First-principles data

crystal  space group  measured  method  result
RbNaB2Cl8  R-3m  -  r²SCAN+rVV10  net magnetic moment 0.0 μB per atom
InKTe2  I4/mcm  -  HSE06  theoretical band gap 1.8 eV
Ga2PbGeS6  P1  Ga2PbGeS6 (orthorhombic, Fdd2): band gap 2.64 eV  HSE06  theoretical least direct gap 3.64 eV
Tl3SbO4  P63  -  G₀W₀@r²SCAN (with r²SCAN's spin-orbit coupling added)  theoretical least direct gap by G0W0 with spin-orbit coupling 4.13 eV; theoretical excess of the least direct gap over the band gap by G0W0 with spin-orbit coupling 0.21 eV